Calculated properties

[r2SCAN+rVV10] slab model of the tetragonal ZrO₂ (001) surface (P42/nmc, free-standing, 6 cation layers), orientation given for a 3.6 × 3.6 × 5.2 Å bulk cell, excess oxygen bound as peroxide, 1 O per 26 Å² cell on each surface (remark: not checked against measurements): ECoN in cation layer 1 from the surface (mean of both sides) = 5.9, ECoN in cation layer 2 from the surface (mean of both sides) = 6.3, ECoN in cation layer 3 from the surface (mean of both sides) = 6.4
[scalar-relativistic CCSD(T)] isolated neutral Se–Bi atom pair, state: lowest found, energy reference: free atoms (remark: not checked against measurements): pair interaction energy at an interatomic distance of 0.8 Å = 648.8 eV, pair interaction energy at an interatomic distance of 0.9 Å = 399.7 eV, pair interaction energy at an interatomic distance of 1 Å = 250.3 eV
[r²SCAN] low-density amorphous InGaZnO₄ (5.53 g/cm³), H on metal at an O vacancy holding one H (charge +1) (remark: such values missed their lab check, which had only other elements; a learned potential made the glass; some sites aren't minima in HSE06; some sites include a lasting rearrangement of the glass): average absolute value of C_Q(²H) across 24 sites = 0.061 MHz, magnitude of the ²H NQCC C_Q, lowest of 24 sites = 0.030 MHz, ²H C_Q magnitude (max. of 24 sites) = 0.083 MHz, ²H NQCC (C_Q) magnitude scatter (1σ, N = 24 sites) = 0.014 MHz, size of the quadrupole coupling C_Q of ²H (mean over the 7 sites where it's bonded to 1 Ga and 1 Zn) = 0.067 MHz, size of the quadrupole coupling C_Q of ²H (mean over the 5 sites where it's bonded to 2 In) = 0.053 MHz
[ωB97M-V//ωB97X-D3(BJ)] the gas-phase dissociation MeCpH → C6H7 (SMILES [CH2]C1=CC=CC1) + H, parent molecule: 1-methylcyclopentadiene (remark: not checked against measurements): ΔE_diss(0 K) = 3.47 eV
[a collision-limit estimate on ωB97M(2)//PBE0-D3(BJ) with Lindemann falloff] gas-phase reaction Al(CH3CH(CH2)CH3)Cl2 → Al(CH3CH(CH2)CH3)Cl + Cl (remark: not checked against measurements): log10 of the upper limit to the rate constant in s⁻¹ at 300 °C in 100 Pa of N₂ = -28.6
[HSE] HfZrO4 (Pc), vacancy of Hf, polar orthorhombic phase, Hf and Zr in alternate (001) planes, charge -1, spin 1/2, about C1 symmetry, nucleus: Zr with 7 O at 2.02 to 2.42 Å, 2.42 Å from the atom with the most spin (remark: the state is in doubt; the isotropic part is numerically unsure by about 3 MHz; the isotropic part lacks core polarization): ⁹¹Zr hyperfine interaction tensor eigenvalue closest to zero = 2.37 MHz, zirconium-91 principal hyperfine coupling (intermediate in magnitude) = -2.42 MHz, A(⁹¹Zr) principal value (largest in magnitude) = 2.42 MHz
[harmonic transition-state theory on rev-vdW-DF2] the reaction HCN* → CH* + N* on Ru(0001) precovered with 5.9 N per nm², 1.02 nm² cell (remark: this method missed its lab check on clean surfaces' barriers; the barrier may be too high, as the path starts above the reactants' lowest state): 200 °C forward rate constant, log10(k/s⁻¹) = 0.6, 300 °C forward rate constant, log10(k/s⁻¹) = 2.7, 400 °C forward rate constant, log10(k/s⁻¹) = 4.2, lg(k_rev/s⁻¹) at 300 °C, site-normalised, unit coverages = 0.2
[r2SCAN+rVV10] XeF₂ adsorbed on the clean α-Al₂O₃(0001) surface, associative (non-dissociative) adsorption at 0.73 nm⁻² (remark: at best metastable, as a reacted form is lower in r2SCAN+rVV10): surface deformation energy = 0.55 eV, adsorbate preparation energy = 0.44 eV, adsorbate-surface interaction energy E_int at the adsorbed geometry = -2.51 eV, nonlocal correlation contribution to the adsorption energy (dispersion) = -0.25 eV, ΔZPE_ads = 0.02 eV, highest harmonic vibrational frequency of the adsorbate = 614 cm⁻¹
[transition-state theory on optB88-vdW//r2SCAN+rVV10] AlN(0001) with 75% of the surface Al atoms bearing NH₂ and 25% bearing NH₃, (cyclopentadienyl)trimethoxohafnium adsorbed, cell footprint 1.00 nm² (remark: not checked against measurements; the polar slab has an unscreened field): decadic logarithm of the molecular desorption rate constant in s⁻¹ at 150 °C = 10.8, decadic logarithm of the molecular desorption rate constant in s⁻¹ at 250 °C = 12.6
[LAK on r2SCAN geometries] amorphous indium gallium zinc oxide with an atomic ratio of In:Ga:Zn = 1:1:2, O atom (bonded to 2 In and 1 Zn; 3.66 Å from the defect) at interstitial H (charge -1; as a hydroxyl; nearest metals Ga at 2.5 Å, In at 2.7 Å, Ga at 2.8 Å, In at 3.0 Å and Zn at 3.1 Å) (remark: such values missed their lab check; a learned potential made the glass; the structure isn't a minimum in HSE06; metals trap two of the electrons, and in HSE06 such forms are almost never as stable as charge +1; includes a lasting rearrangement of the glass): oxygen-17 quadrupolar coupling C_Q = 3.99 MHz
[PBE0-D3(BJ)] gas-phase reaction GaI → Ga + I (remark: not checked against measurements; spin-orbit coupling is treated only roughly): bond dissociation enthalpy (BDE) at 298 K = 332.7 kJ mol⁻¹, molar reaction entropy Δ_rS_m at 298 K and 1 bar = 90 J/(mol K)
[PBE0-D3(BJ)//ωB97X-D3(BJ)] gas-phase dissociative electron attachment e⁻ + W(SiMe3)F5 → W(SiMe3)F4⁻ + F (remark: not checked against measurements): thermodynamic threshold (T = 0 K) = 2.07 eV